First-principles data

crystal & space group & functional & calculated direct band gap [eV] \\
\hline
Ir1 Lu1 O1 Se2 & P-3m1 & DFT-HSE06 & 1.85 \\